Simulation summary

Ba-Pt-Cu compound Ba3Pt7Cu2 [R-3m], neutral Pt vacancy (VPt) (7-fold site), supercell size: 36 atoms | HSE12s | density of states within about 0.4 eV of the Fermi level 0.251 states/eV per atom